Formula, Symmetry, System, Method, Remark, Result
Ta₂O₅, "Cmmm, No. 65", "+1% biaxial strain in the (001) plane, other dimensions held", DFT (PBEsol), doubtful, average electron effective mass 0.40 m_e
Ga₄TeSeS₂, "P3m1, No. 156", +1.5% biaxial strain in the (0001) plane, rVV10, -, strain energy E_s 3.396 meV/atom; ⟨σ_∥⟩ (tension positive) 1.386 GPa
SnMoSe₄, "P6̄m2, No. 187", at 6 GPa, r2SCAN meta-GGA, -, computed band gap 0.00 eV
MoSeTe, "P3̄m1, No. 164", "-3.6% biaxial strain in the (0001) plane, other dimensions held", HSE06@PBE, -, computed band gap 0.78 eV
Ti2WMoS8, P3m1, -, DFT (PBE), -, density of states N(E) averaged over approximately E_F ± 0.4 eV 0.201 states/eV per atom
HfSn₃S₇Se, -, freestanding sheet, DFT (PBE), -, ionization potential 6.53 eV
Ru4Ge3Si, R3, -2% biaxial strain in the (0001) plane, DFT (PBEsol), -, strain energy E_s 15.69 meV/atom; ⟨σ_∥⟩ (tension positive) -8.927 GPa
PtBi2, P31m, +1.2% biaxial strain in the (0001) plane, DFT (PBE), -, strain perpendicular to the (0001) plane -1.356 %